Simulation summary

[r2SCAN-D4//rev-vdW-DF2] gaseous Zn2Cl4 in the saturated vapor over solid ZnCl2, framework structure, space group I-42d, 2 formula units per primitive cell (remark: the same calculation in rev-vdW-DF2 missed its lab check on differences between like compounds; melting and decomposition are ignored): molar fraction at a saturation vapour pressure of 1 Torr = 0.018
[PBE0-D4//rev-vdW-DF2] gaseous Al2(NEt2)2(tBu)2Cl2 in the saturated vapor over solid Al2(NEt2)2(tBu)2Cl2, molecular crystal, space group P-1, 1 formula unit per primitive cell, hypothetical packing copied from the Ga analogue (remark: the same calculation in rev-vdW-DF2 missed its lab check on differences between like compounds; melting and decomposition are ignored; this method overstates metal-organics' vapor pressures, on average over tenfold): molar fraction at a saturation vapour pressure of 1 Torr = 1
[PBE0-D4//rev-vdW-DF2] gaseous Al3(OMe)3Cl6 in the saturated vapor over solid Al3(OMe)3Cl6, molecular crystal, space group P21/c, 4 formula units per primitive cell (remark: the same calculation in rev-vdW-DF2 missed its lab check on differences between like compounds; melting and decomposition are ignored; this method overstates metal-organics' vapor pressures, on average over tenfold): molar fraction at a saturation vapour pressure of 1 Torr = 1